DFT results

According to r²SCAN, ErSi [Cmcm] has a plasma frequency ωp of 4.0 eV, an rms Fermi velocity √⟨v_F²⟩ of 0.54 ×10⁶ m/s, a logarithmic average phonon frequency ω_log of 19 meV, a λ-weighted rms phonon frequency √⟨ω²⟩ of 25 meV, a λ⟨(ħω)²⟩ of 170 meV² and a phonon energy at which the cumulative electron-phonon coupling λ(ω) reaches half its total of 15 meV.
At the r²SCAN level, Y8C3NS4 [R-3m] shows a plasma frequency ωp of 3.1 eV, an rms Fermi velocity √⟨v_F²⟩ of 0.71 ×10⁶ m/s, a logarithmic average phonon frequency ω_log of 30 meV, a λ-weighted rms phonon frequency √⟨ω²⟩ of 37 meV, a λ⟨(ħω)²⟩ of 270 meV² and a phonon energy at which the cumulative electron-phonon coupling λ(ω) reaches half its total of 32 meV.
According to r²SCAN, Pd5B2 [C2/c] has a plasma frequency ωp of 4.3 eV, an rms Fermi velocity √⟨v_F²⟩ of 0.54 ×10⁶ m/s, a D(EF) including both spins of 0.30 per eV per atom, an electron–phonon mass-enhancement parameter λ of 0.31, a transport EPC parameter of 0.31 and a phonon energy at which the cumulative transport electron-phonon coupling reaches half its total of 14 meV.
At the PBEsol + spin-orbit coupling level, HfRh4Zn2In [P4/mmm] shows a plasma frequency ωp of 3.5 eV, an rms Fermi velocity √⟨v_F²⟩ of 0.62 ×10⁶ m/s, a D(EF) including both spins of 0.18 per eV per atom, an electron–phonon mass-enhancement parameter λ of 0.09, a transport EPC parameter of 0.09 and a phonon energy at which the cumulative transport electron-phonon coupling reaches half its total of 16 meV.